Crystal	Symmetry	System	Theory	Remark	Heat of solution ΔH<sub>sol</sub> from the pure element [eV]
B2 ruthenium aluminide	Pm-3m	Ta at infinite dilution	r2SCAN	it replaces Al; with a chemical potential of -1.42 eV for the replaced atom	-1.98